{"formula": "Sb in place of one Cu atom 3.7 Å below the Cu(110) surface", "xc": "BEEF-vdW on rescaled rev-vdW-DF2 geometries", "remark": "the same calculation in rev-vdW-DF2 missed its lab check on pure metals", "substitution energy (Sb taken from gaseous SbH3 minus 3/2 H2, Cu returned to solid Cu) [eV]": -0.73}
{"formula": "amorphous SiOCN with 11% H (modelled as Si40O40N18C10H14)", "case": "one Ne atom, at one cell's lowest site, centred 2.88 Å from the nearest atom of the undisturbed glass, closest contact Ne to H 2.87 Å", "xc": "r2SCAN+rVV10", "remark": "not checked against measurements; the glass is a bond-switching model", "solution energy (from the free gas, negative if bound) [eV]": -0.15, "zero-point correction to the solution energy [eV]": 0.01}